DFT results

According to r2SCAN+rVV10, a surface O atom (bonded to 2 Zn, and to Si of the adsorbate; 0.2 Å above the adsorbate-free surface's top heavy atom) beside reacted SiH2I2 (split into H2ISi (on O and Zn) and I (on Zn)) on ZnO(10-10) (wurtzite, clean surface) (coverage 0.75 per nm²) (remark: other products may be lower) has a shortest bond length O-Zn of 2.01 Å, a longest bond length O-Zn of 2.02 Å and a bond length O-Si (to the adsorbate) of 1.61 Å.